Simulation summary

[r²SCAN] Sb2Te3, Pb substituting for Sb in a sheet, 12.5% Pb: z_max − z_min of the atomic positions = 7.440 angstrom, mean distance between the dopant and its 6 nearest neighbours = 3.185 angstrom, relative change in area per atom = 0.028 %
[r²SCAN] W2MoS4Te2, neutral Te-on-S antisite (site 4 of 4) in a sheet, 27-atom cell: z_max − z_min of the atomic positions = 3.863 angstrom, mean outward relaxation of the nearest neighbours around the defect = 0.027 angstrom, largest atomic shift in the host crystal = 0.109 angstrom
[r²SCAN] PbZnTe2, neutral Te vacancy (next to 3 Pb) in a sheet, 36-atom cell: z_max − z_min of the atomic positions = 5.410 angstrom, mean outward relaxation of the nearest neighbours around the defect = -0.259 angstrom, largest atomic shift in the host crystal = 0.319 angstrom
[HSE06] Pt2SSe3, neutral sulfur-on-selenium antisite (site 6 of 6) in a sheet, 36-atom simulation cell: z_max − z_min of the atomic positions = 2.757 angstrom, mean outward relaxation of the nearest neighbours around the defect = -0.012 angstrom, largest atomic shift in the host crystal = 0.041 angstrom
[HSE06] tin sesquisulfide, neutral tin-on-sulfur antisite (3-fold site) in a sheet, 30-atom simulation cell: z_max − z_min of the atomic positions = 4.134 angstrom, mean outward relaxation of the nearest neighbours around the defect = 0.047 angstrom, largest atomic shift in the host crystal = 0.499 angstrom
[r²SCAN] SbTeCl, neutral tellurium-on-chlorine antisite in a sheet, 36-atom simulation cell: z_max − z_min of the atomic positions = 3.590 angstrom, mean outward relaxation of the nearest neighbours around the defect = -0.012 angstrom, largest atomic shift in the host crystal = 0.165 angstrom
[r²SCAN] Hf2TiS6, neutral sulfur-on-hafnium antisite in a sheet, 36-atom simulation cell: z_max − z_min of the atomic positions = 2.974 angstrom, mean outward relaxation of the nearest neighbours around the defect = -0.013 angstrom, largest atomic shift in the host crystal = 0.238 angstrom
[r²SCAN] TiSn4Se10, neutral selenium vacancy (site 5 of 5) in a sheet, 30-atom simulation cell: z_max − z_min of the atomic positions = 3.510 angstrom, mean outward relaxation of the nearest neighbours around the defect = 0.315 angstrom, largest atomic shift in the host crystal = 0.330 angstrom
[HSE06] platinum disulfide, neutral sulfur vacancy in a sheet, 36-atom simulation cell: z_max − z_min of the atomic positions = 2.482 angstrom, mean outward relaxation of the nearest neighbours around the defect = -0.029 angstrom, largest atomic shift in the host crystal = 0.079 angstrom
[r²SCAN] SrGe2As2, neutral germanium vacancy in a sheet, 35-atom simulation cell: z_max − z_min of the atomic positions = 6.667 angstrom, mean outward relaxation of the nearest neighbours around the defect = 0.052 angstrom, largest atomic shift in the host crystal = 0.162 angstrom
[r²SCAN] Ta2S, substitutional vanadium impurity at the tantalum site (13-fold site) in a sheet, with 12.5% vanadium: z_max − z_min of the atomic positions = 6.880 angstrom, mean distance between the dopant and its 13 nearest neighbours = 2.929 angstrom, relative change in area per atom = -1.183 %
[HSE06] bismuth selenobromide, neutral bismuth vacancy in a sheet, 36-atom simulation cell: z_max − z_min of the atomic positions = 3.695 angstrom, mean outward relaxation of the nearest neighbours around the defect = 0.107 angstrom, largest atomic shift in the host crystal = 0.628 angstrom
[r²SCAN+rVV10] TlHCl2 [P21/m], sheet, 1 layer: z_max − z_min of the atomic positions = 8.733 angstrom, lattice parameter a = 4.316 angstrom
[HSE06] Si2Se, neutral silicon vacancy (next to 4 Si) in a sheet, 24-atom simulation cell: z_max − z_min of the atomic positions = 6.994 angstrom, mean outward relaxation of the nearest neighbours around the defect = -0.177 angstrom, largest atomic shift in the host crystal = 0.518 angstrom
[r²SCAN] VPtSe3Te, substitutional iodine impurity at the selenium site (site 3 of 3) in a sheet, with 8.33% iodine: z_max − z_min of the atomic positions = 3.386 angstrom, mean distance between the dopant and its 3 nearest neighbours = 2.911 angstrom, relative change in area per atom = 1.126 %
[HSE06+D3] H2Cd2O3 [P-3m1], sheet, 2-layer slab: z_max − z_min of the atomic positions = 14.60 angstrom, average layer spacing d_avg = 7.724 angstrom